Computed values

We ran mBEEF on MnPdPt2O6 (space group No. 65) (remark: not the ground state; doubtful: it includes the strain energy of another functional's geometry) and found that its formation energy referenced to the Cmmm phases of MnPt3O6 and MnPd3O6 is -37.61 meV per atom.